{"formula": "half-Heusler TaCoSn", "case": "(110) face, spin-paired calculation", "xc": "r2SCAN+rVV10", "E_vac − EF [eV]": 4.61}
{"formula": "Fe3Pt", "sg": "Pm-3n", "case": "(310) face", "xc": "r2SCAN meta-GGA", "E_vac − EF [eV]": 4.29}